[r2SCAN meta-GGA] SrPd2BiP (space group I4mm), (110) face, 6.6 Å film (remark: doubtful): workfunction = 3.56 eV
[DFT (PBEsol)] Y2Pd2Pb (space group P4/mbm), (100) surface, 11.6 Å film: workfunction = 3.13 eV
[r2SCAN+rVV10] CsCl-type TiFe, (110) face, 8.2 Å film: workfunction = 4.69 eV
[DFT (PBE)] TiMoSi4 (space group F222), (110) face, 4.0 Å film: workfunction = 4.28 eV
[DFT (PBEsol)] AgCuAl2 (space group Pmmm), (110) face, 6.1 Å film: workfunction = 4.47 eV
[DFT (PBEsol)] Ta2NbC3 (space group P-3m1), (10-10) face, 10.9 Å film: workfunction = 4.25 eV
[DFT (PBE)] PtNiSi2 (space group Pmn2_1), (100) face, 7.0 Å film: workfunction = 4.82 eV
[DFT-LDA] orthorhombic FeB4, (010) face, 5.3 Å film (remark: doubtful): workfunction = 6.11 eV
[r2SCAN+SOC] TiZnTe4 (space group P2/m), (100) surface, 17.7 Å film: workfunction = 5.16 eV
[DFT-LDA] B20 MnSi, (001) face, 6.7 Å film: workfunction = 4.41 eV
[r2SCAN meta-GGA] CuScAsCl (space group R3m), sheet, 1 layer (remark: doubtful): workfunction = 3.76 eV
[DFT (PBEsol)] TiTaS2 (space group Imm2), (100) face, 6.6 Å film: workfunction = 3.88 eV
[PBE+D3(BJ)] Mn2FeO6 (space group Cmce), 2D slab, 1 layer (remark: not the ground state): workfunction = 7.25 eV
[DFT (PBEsol)] α-ZrSi, (010) face, 7.5 Å film: workfunction = 3.60 eV
[DFT (PBE)] TaNb2N3, thin (10-10)-oriented layer, about 7 Å thick ({11-20} on the underlying hexagonal axes): workfunction = 4.18 eV
[DFT (PBE)] NiCo2SiGe (space group P-6m2), (11-20) face, 7.6 Å film: workfunction = 4.76 eV